Computed values

| Formula | Space group | System | Theory | Remark | ΔE_f [eV] |
|---|---|---|---|---|---|
| ScCoSn4 | Fmmm | neutral vacant Sn site (Va_Sn) (site 1 of 2), 24-atom cell, from the pure elements | PET-MAD-S 1.6 (machine-learned potential) | - | 0.82 |
| MgZn7S7Te | P1 | neutral Mg antisite on the Zn site (Mg_Zn) (site 2 of 7), 32-atom cell, from the pure elements | HSE | - | -1.06 |
| TiCo3Al2 | Cmmm | neutral Ti antisite on the Al site (Ti_Al) (site 3 of 3), 36-atom cell, from the pure elements | r²SCAN | doubtful: it includes the strain energy of another functional's geometry | 0.28 |
| Cu2HgO4 | I41/amd | neutral interstitial H (H_i), 28-atom cell, from the pure elements | r²SCAN+D4 | - | -0.87 |